First-principles data

HSE06 predicts that La3BiO (Pm-3m) has a theoretical VBM–CBM gap of 0.0 eV.
r2SCAN+rVV10 predicts that a (01-1)-oriented surface of VSe5 (P-1) has a γ_surf of 0.2 J/m².
r²SCAN gives a (10-11)-oriented surface of D024 HfPt3 (P6_3/mmc) a γ_surf of 2.3 J/m².
r2SCAN+U+rVV10 gives the (-111) surface of Cu5Cr2O10 (P-1) a γ_surf of 0.5 J/m².
r²SCAN gives a (10-1)-oriented surface of Nd5Te6 (C2/m) an adsorption energy of intact H2O (r²SCAN) of -0.81 eV.
r²SCAN gives ZrTa3C4 (Cmmm) an atomic volume of 12 Å³ per atom.
r²SCAN gives sodium trithiophosphate (Na3POS3) (Cmc2_1) a rigidity modulus of 15 GPa and a Young's modulus of 38 GPa.
HSE06 predicts that LaV3O9 (P21/m) has an E_form of -2.7 eV/atom.